Calculated properties

Calculations on TiPdAuIn (No. 216) with LDA yield a volume of 17 Å³ per atom.